Computed values

With r²SCAN on HSE06 geometries, we obtain for the (Zn_Si–B_Si) defect complex in diamond cubic silicon (Fd-3m, No. 227) (charge 0, spin 1/2, about Cs symmetry, nucleus: Si with 4 Si at 2.35 to 2.37 Å, 2.35 Å from the atom with the most spin, mean of 2 alike) (remark: the ground state is unsure; probably depends on the cell's size; the isotropic part lacks core polarization) an isotropic ²⁹Si hyperfine coupling a of -8.00 MHz and an axial ²⁹Si hyperfine coupling b (A∥ = a + 2b) of -4.34 MHz.